DFT results

crystal & system & functional & remark & segregation energy from its most stable site in bulk Ru (negative if bound) (most stable site) [eV] \\
\hline
C at the symmetric tilt GB in hcp Ru with boundary plane (112̄1) and tilt axis [11̄00] & boundary loaded with 1.19 solute atoms per nm² & r2SCAN meta-GGA & this method missed its lab check & -0.34 \\